First-principles data

r2SCAN gives Hf2Zr2C3S in Cmm2 (2 + 2 superlattice) a mean distance from Zr to its 6 nearest neighbours of 2.423 Å.